{"compound": "andalusite (Al₂SiO₅)", "system": "In-on-Al substitution (In_Al) (6-fold site), sublattice concentration 1/8", "method": "HSE", "computed max. energy gap near EF [eV]": 6.235, "computed HOMO-LUMO gap [eV]": 6.235, "expt.": "undoped Al2SiO5 (andalusite, Pnnm): band gap 9.2 eV (300 K, normal-incidence specular reflectance)"}